Relaxed structures from a DFT study of Ag on Zn's site next to a vacancy of Zn in ZnS (F-43m)

They can include metastable forms and reference structures, such as a clean host or a free molecule. Learned potentials proposed many of the starting structures, and made any amorphous part.

A periodic cell (AgS128Zn126, charge -2, net moment 1 μB), relaxed in HSEsol:
255
Lattice="-10.7294 10.7294 10.7294 10.7294 -10.7294 10.7294 10.7294 10.7294 -10.7294" pbc="T T T"
S 9.388 6.706 -6.704
S 9.378 12.068 -6.711
Zn 10.727 5.36 -5.359
Zn 8.031 8.051 -5.374
Zn 10.723 10.73 -5.37
Zn 8.04 13.415 -5.366
S 9.395 4.026 -4.021
S 14.753 4.026 -4.025
S 6.704 6.705 -4.024
S 12.071 6.718 -4.033
S 9.382 9.389 -4.029
S 6.697 12.067 -4.031
S 4.021 14.774 -4.011
Zn 16.073 2.669 -2.67
Zn 2.688 5.346 -2.67
Zn 8.045 5.352 -2.683
Zn 13.408 5.37 -2.69
Zn 10.724 8.047 -2.686
Zn 5.355 8.051 -2.697
Zn 8.039 10.732 -2.689
Zn 5.363 13.415 -2.689
Zn 2.684 16.11 -2.672
Zn 10.68 2.633 -2.63
S 12.064 4.05 -1.368
S 4.018 12.068 -1.35
S 4.033 1.336 -1.334
S 14.742 1.342 -1.342
S 20.116 1.34 -1.34
S 1.343 4.011 -1.328
S 6.707 4.026 -1.333
S 17.431 4.024 -1.344
S 4.025 6.706 -1.34
S 9.383 6.712 -1.345
S 6.699 9.389 -1.347
S 9.384 12.068 -1.345
S 6.703 14.752 -1.347
S 9.49 1.31 -1.239
Zn 5.405 0 0.006
Zn 21.453 -0.003 0.002
Zn 8.098 2.633 -0.048
Zn 2.694 2.672 0.007
Zn 13.368 2.686 -0.009
Zn 18.765 2.679 0.002
Zn 0 5.363 0.001
Zn 5.37 5.36 -0.002
Zn 10.725 5.354 -0.004
Zn 16.088 5.366 -0.004
Zn 2.679 8.047 -0.005
Zn 8.042 8.047 -0.005
Zn 13.409 8.046 0
Zn 5.358 10.73 -0.006
Zn 2.68 13.409 -0.005
Zn 0 16.092 0.001
S 4.033 -1.34 1.342
S 9.451 -1.295 1.297
S 1.339 1.336 1.344
S 6.723 1.344 1.346
S 17.425 1.341 1.333
S 12 1.393 1.271
S 4.025 4.024 1.346
S 14.748 4.033 1.327
S 9.361 4.05 1.335
S 1.34 6.707 1.342
S 6.696 6.718 1.342
S 12.068 6.71 1.339
S -1.34 9.389 1.342
S 4.017 9.391 1.34
S 9.386 9.391 1.339
S 1.343 12.066 1.34
S 6.701 12.07 1.337
S -1.328 14.74 1.344
S 4.019 14.751 1.335
S 1.341 17.437 1.341
Zn 8.113 -0.064 2.623
Zn 10.72 2.686 2.64
Zn 2.692 -0.004 2.678
Ag 13.385 -0.012 2.656
Zn 18.753 -0.001 2.676
Zn -0.006 2.68 2.681
Zn 5.386 2.67 2.669
Zn 16.099 2.706 2.673
Zn -2.673 5.38 2.685
Zn 2.683 5.363 2.685
Zn 8.039 5.37 2.68
Zn 13.407 5.356 2.679
Zn 10.729 8.046 2.681
Zn 0.006 8.053 2.692
Zn 5.356 8.051 2.687
Zn -2.677 10.73 2.694
Zn 2.678 10.726 2.693
Zn 8.044 10.732 2.682
Zn 0.006 13.401 2.695
Zn 5.354 13.406 2.682
Zn -2.671 16.076 2.689
Zn 2.684 16.093 2.684
Zn -0.006 18.776 2.68
S 1.339 -1.338 4.018
S 6.708 -1.337 4.025
S 17.418 -1.346 4.015
S 4.026 1.341 4.019
S 9.386 1.342 4.013
S 14.777 1.436 4.049
S -4.011 4.044 4.022
S 1.334 4.021 4.02
S 6.703 4.026 4.025
S 12.055 4.033 4.019
S -1.339 6.716 4.029
S 4.019 6.708 4.026
S 9.383 6.716 4.024
S -4.019 9.387 4.031
S 1.341 9.39 4.034
S 6.703 9.394 4.023
S -1.335 12.066 4.034
S 4.018 12.071 4.027
S -4.016 14.742 4.034
S 6.694 14.741 4.022
S 1.345 14.753 4.026
S 11.967 -1.447 4.098
Zn 8.049 -2.689 5.349
Zn 10.712 -0.02 5.347
Zn 16.062 0.014 5.333
Zn 8.058 2.669 5.345
Zn 2.686 -2.678 5.357
Zn 13.377 -2.702 5.359
Zn 5.375 -0.004 5.354
Zn 2.682 2.677 5.355
Zn 13.402 2.706 5.37
Zn -5.36 5.372 5.37
Zn 0.001 5.371 5.373
Zn 5.363 5.362 5.363
Zn 10.724 5.366 5.36
Zn 2.679 8.046 5.389
Zn 8.041 8.05 5.366
Zn -2.663 8.067 5.396
Zn -5.34 10.736 5.39
Zn 0.005 10.729 5.405
Zn 5.353 10.726 5.376
Zn -2.678 13.403 5.389
Zn 2.668 13.399 5.387
Zn 8.041 13.411 5.366
Zn 5.363 16.091 5.364
S 12.067 -4.059 6.734
S 6.701 -4.026 6.707
S 4.022 -1.335 6.703
S 9.362 -1.347 6.725
S 14.743 -1.346 6.69
S 1.336 1.34 6.702
S 6.705 1.343 6.704
S 12.061 1.341 6.696
S -1.347 4.022 6.704
S 4.021 4.012 6.695
S 9.385 4.024 6.703
S -4.021 6.71 6.709
S 1.332 6.701 6.707
S 6.706 6.704 6.702
S 12.069 6.71 6.705
S -6.699 9.387 6.711
S -1.332 9.39 6.732
S 4.024 9.392 6.709
S 9.396 9.39 6.698
S -3.993 12.052 6.737
S 1.345 12.073 6.724
S 6.703 12.073 6.706
S -6.697 14.742 6.714
Zn 8.042 -5.368 8.045
Zn 5.365 -2.679 8.042
Zn 10.723 -2.687 8.035
Zn 2.681 0.003 8.044
Zn 8.037 -0.001 8.05
Zn 13.404 -0.001 8.024
Zn -0.003 2.689 8.047
Zn 5.365 2.682 8.041
Zn 10.73 2.679 8.036
Zn 2.678 5.362 8.035
Zn 8.044 5.362 8.043
Zn 10.729 8.049 8.048
Zn 8.049 10.728 8.038
Zn 10.73 -8.051 8.051
Zn -2.668 5.384 8.062
Zn 5.348 8.041 8.05
Zn -5.335 8.067 8.067
Zn 0.064 8.103 8.119
Zn -8.036 10.73 8.054
Zn 2.622 10.665 8.114
Zn -5.341 13.403 8.052
Zn -2.578 10.779 8.152
S 4.023 -4.014 9.383
S 9.385 -4.027 9.392
S 1.339 -1.338 9.386
S 6.697 -1.339 9.397
S 12.069 -1.343 9.381
S 4.021 1.343 9.389
S 9.389 1.34 9.387
S 1.336 4.021 9.387
S 6.711 4.013 9.387
S 12.069 4.024 9.385
S -6.701 6.716 9.391
S -1.341 6.714 9.389
S 4.03 6.669 9.367
S 9.391 6.702 9.386
S -9.388 9.389 9.391
S -3.998 9.39 9.398
S 6.724 9.382 9.363
S 1.296 9.434 9.452
Zn 8.047 -2.681 10.73
Zn -0.001 0.005 10.73
Zn 5.361 0.004 10.735
Zn 10.731 -0.003 10.725
Zn -2.683 2.689 10.728
Zn 2.68 2.694 10.729
Zn 8.05 2.679 10.731
Zn -5.358 5.371 10.731
Zn 0.001 5.394 10.731
Zn 5.361 5.363 10.723
Zn 8.035 8.042 10.724
Zn -8.038 8.053 10.736
Zn 2.636 8.073 10.654
Zn 5.347 10.709 10.713
Zn -2.611 8.103 10.795
S 4.097 9.282 11.968
S 9.385 -6.705 12.07
S 6.704 -4.019 12.069
S 4.022 -1.34 12.075
S 1.343 1.342 12.073
S 6.709 1.339 12.076
S -1.344 4.021 12.066
S 4.025 4.02 12.076
S -4.023 6.701 12.062
S 1.339 6.708 12.069
S 6.733 6.671 12.068
S 9.38 9.386 12.069
Zn 5.368 -2.68 13.419
Zn 2.688 0.006 13.418
Zn -0.001 2.694 13.41
Zn 5.365 2.685 13.418
Zn -2.696 5.362 13.408
Zn 2.668 5.387 13.398
Zn -5.341 8.046 13.409
Zn 5.359 8.027 13.378
Zn -0.077 8.073 13.367
S -6.704 6.708 14.749
S 4.022 -4.023 14.752
S 1.345 -1.34 14.752
S -1.341 1.343 14.751
S 4.034 1.336 14.765
S 1.346 4.02 14.756
S -1.363 6.669 14.761
S 4.026 6.698 14.756
Zn 2.689 -2.68 16.098
Zn 0.005 0.004 16.091
Zn 2.687 2.685 16.096
Zn -0.007 5.363 16.091
Zn 5.36 5.363 16.091
S 1.346 1.339 17.439
S -1.343 4.013 17.442

A periodic cell (AgS128Zn126, charge -3), relaxed in HSEsol:
255
Lattice="-10.7294 10.7294 10.7294 10.7294 -10.7294 10.7294 10.7294 10.7294 -10.7294" pbc="T T T"
S 9.383 9.39 -9.384
Zn 8.044 10.73 -8.045
S 6.706 9.384 -6.706
Zn 8.044 8.03 -5.364
Zn 5.368 10.731 -5.369
Zn 10.723 10.727 -5.37
S 9.392 4.05 -4.008
S 14.754 4.025 -4.022
S 6.701 6.702 -4.023
S 12.074 6.712 -4.024
S 4.031 9.388 -4.031
S 9.385 9.385 -4.025
S 6.706 12.072 -4.024
S 4.02 14.75 -4.021
Zn 16.093 2.682 -2.681
Zn 2.695 5.344 -2.695
Zn 8.043 5.355 -2.675
Zn 13.41 5.367 -2.676
Zn 5.365 8.036 -2.685
Zn 10.73 8.045 -2.676
Zn 2.69 10.729 -2.69
Zn 8.046 10.729 -2.682
Zn 5.362 13.421 -2.682
Zn 2.683 16.113 -2.684
S 1.36 9.39 -1.361
S 14.759 1.337 -1.334
S 1.34 4.023 -1.34
S 6.695 4.028 -1.337
S 12.069 4.022 -1.34
S 17.428 4.022 -1.341
S 4.021 6.705 -1.34
S 9.383 6.713 -1.334
S 14.748 6.705 -1.34
S 6.702 9.388 -1.339
S 12.069 9.382 -1.34
S 4.024 12.072 -1.341
S 9.389 12.063 -1.339
S 6.709 14.737 -1.325
S 1.343 14.756 -1.344
S 1.329 20.127 -1.33
Zn 0 0 0
Zn 16.099 -0.002 0.006
Zn 2.696 2.67 -0.02
Zn 8.044 2.677 -0.029
Zn 13.409 2.684 0
Zn 0.002 5.368 -0.002
Zn 5.366 5.358 -0.005
Zn 10.729 5.366 0.001
Zn 2.672 8.043 -0.001
Zn 8.048 8.051 0.008
Zn -0.009 10.709 0.009
Zn 5.357 10.728 0.004
Zn 2.672 13.411 0.006
Zn -0.005 16.089 0.005
S 14.754 -1.345 1.344
S 1.339 1.347 1.344
S 6.705 1.337 1.332
S 12.068 1.334 1.34
S 17.435 1.345 1.345
S -1.345 4.029 1.345
S 4.026 4.016 1.343
S 9.381 4.019 1.337
S 14.746 4.02 1.339
S 1.359 6.686 1.343
S 6.7 6.709 1.346
S 12.066 6.701 1.338
S -1.278 9.329 1.278
S 4.015 9.391 1.345
S 9.391 9.386 1.345
S 1.336 12.079 1.339
S 6.705 12.064 1.348
S -1.336 14.756 1.336
S 4.028 14.753 1.341
S 1.345 17.441 1.337
Zn 10.721 -2.679 2.681
Zn 2.685 -0.001 2.671
Zn 8.042 0 2.67
Zn 13.411 -0.001 2.683
Zn -0.002 2.691 2.68
Zn 5.371 2.674 2.673
Zn 10.72 2.676 2.677
Zn 16.095 2.699 2.687
Zn -2.687 5.4 2.686
Zn 2.687 5.355 2.682
Zn 8.05 5.365 2.68
Zn 13.407 5.366 2.696
Zn -0.019 8.048 2.667
Zn 5.357 8.05 2.684
Zn 10.758 8.061 2.697
Zn 2.652 10.729 2.687
Zn 8.059 10.73 2.687
Zn -0.014 13.411 2.716
Zn 5.358 13.409 2.685
Zn -2.696 16.057 2.695
Zn 2.691 16.106 2.679
Zn -0.002 18.768 2.681
Ag -2.793 10.636 2.792
S 4.035 -4.012 4.021
S 9.383 -4.02 4.029
S 14.752 -4.027 4.028
S 1.341 -1.34 4.02
S 6.706 -1.338 4.025
S 12.068 -1.341 4.027
S -1.346 1.345 4.024
S 4.024 1.339 4.024
S 9.381 1.335 4.024
S 14.753 1.343 4.023
S -4.026 4.032 4.026
S 1.34 4.022 4.03
S 6.705 4.021 4.023
S 12.054 4.008 4.02
S -1.341 6.71 4.033
S 4.021 6.706 4.028
S 9.39 6.706 4.018
S 14.719 6.679 4.024
S 1.331 9.388 4.029
S 6.704 9.392 4.023
S 4.016 12.07 4.025
S -4.024 14.742 4.024
S 1.367 14.782 4.024
S -1.341 17.432 4.02
S -1.278 12.154 4.097
S -4.252 9.373 4.252
Zn -2.782 8.101 5.298
Zn 5.364 -5.364 5.366
Zn 2.685 -2.68 5.365
Zn 8.045 -2.679 5.372
Zn 13.414 -2.693 5.364
Zn 5.365 0.002 5.372
Zn 10.725 -0.002 5.372
Zn -2.687 2.699 5.363
Zn 2.681 2.682 5.365
Zn 8.044 2.68 5.371
Zn 13.411 2.691 5.367
Zn -5.371 5.405 5.371
Zn -0.016 5.38 5.36
Zn 5.364 5.366 5.365
Zn 10.737 5.371 5.368
Zn 2.662 8.054 5.36
Zn 8.061 8.056 5.36
Zn -0.04 10.748 5.369
Zn 5.357 10.731 5.364
Zn -2.721 13.352 5.42
Zn 2.665 13.412 5.37
Zn -5.361 16.051 5.361
Zn -0.005 16.084 5.371
S 6.701 -4.023 6.708
S 12.069 -4.024 6.708
S 4.023 -1.342 6.707
S 9.384 -1.339 6.714
S 1.333 1.337 6.7
S 6.704 1.341 6.713
S 12.07 1.343 6.705
S -1.339 4.02 6.713
S 4.022 4.025 6.704
S 9.388 4.024 6.701
S -4.024 6.679 6.74
S 1.339 6.705 6.711
S 6.708 6.718 6.694
S 12.067 6.704 6.699
S -6.677 9.437 6.677
S -1.354 9.378 6.699
S 4.022 9.388 6.706
S 9.397 9.393 6.702
S -4.074 12.032 6.652
S 1.357 12.071 6.727
S 6.705 12.069 6.705
S -6.71 14.745 6.71
Zn 8.048 -5.375 8.042
Zn 0 2.684 8.05
Zn 2.676 5.367 8.049
Zn 8.05 5.377 8.038
Zn 5.364 8.049 8.044
Zn 10.751 8.049 8.044
Zn -5.415 8.102 7.973
Zn -0.03 8.065 8.026
Zn -7.999 10.673 7.998
Zn 8.058 10.728 8.044
Zn -2.744 10.778 7.959
Zn -5.306 13.351 7.982
Zn -0.019 13.411 8.04
Zn 5.369 -2.675 8.067
Zn 10.73 -2.687 8.057
Zn 2.675 0 8.05
Zn 8.042 0 8.077
Zn 5.359 2.682 8.064
Zn 10.723 2.681 8.057
Zn -2.696 5.366 8.052
Zn 2.679 10.73 8.054
S 9.385 -9.382 9.39
S 9.386 -4.043 9.37
S 6.7 -1.342 9.398
S 4.002 1.341 9.372
S 9.39 1.35 9.393
S 1.34 4.022 9.39
S 6.705 4.052 9.362
S -6.699 6.704 9.391
S -1.338 6.701 9.393
S 4.023 6.712 9.384
S 9.392 6.712 9.384
S -4.021 9.386 9.37
S 1.339 9.382 9.389
S 6.709 9.389 9.388
S -6.71 12.076 9.378
S -1.344 12.061 9.382
Zn 8.049 -8.038 10.731
Zn 5.369 -5.349 10.745
Zn 8.062 -2.682 10.748
Zn 0.015 0.003 10.741
Zn -2.677 2.676 10.739
Zn 2.69 2.681 10.748
Zn 8.013 2.681 10.743
Zn -5.369 5.371 10.721
Zn -0.001 5.366 10.729
Zn 5.358 5.355 10.734
Zn -8.044 8.049 10.708
Zn 2.676 8.045 10.728
Zn 8.049 8.039 10.731
Zn -2.697 8.061 10.7
Zn -5.363 10.728 10.682
Zn -0.012 10.733 10.714
Zn 2.703 -2.664 10.759
Zn 5.36 0.018 10.769
S 6.632 1.425 12.007
S 6.696 -4.02 12.07
S 4.03 -1.352 12.083
S 1.347 1.331 12.073
S -1.337 4.019 12.077
S 4.007 4.05 12.066
S -4.018 6.706 12.069
S 1.334 6.713 12.075
S 6.71 6.703 12.07
S -6.703 9.393 12.062
S -1.345 9.386 12.067
Zn 0.028 2.677 13.414
Zn -2.68 5.365 13.409
Zn 2.674 5.355 13.415
Zn 5.364 8.03 13.414
Zn -5.36 8.056 13.398
Zn 5.431 -2.629 13.511
Zn 2.77 0.049 13.473
Zn 5.309 2.622 13.45
S 1.359 -1.344 14.75
S -1.332 1.337 14.754
S 4.077 1.303 14.803
S -4.023 4.021 14.753
S 1.337 4.028 14.763
Zn 2.747 2.621 16.035
Zn 2.756 -2.627 16.144
Zn 0.047 -0.001 16.092
Zn -2.673 2.674 16.088
Zn 0.005 5.358 16.093
S 1.351 1.346 17.439
S -1.344 4.016 17.432
Zn 0.02 2.67 18.763
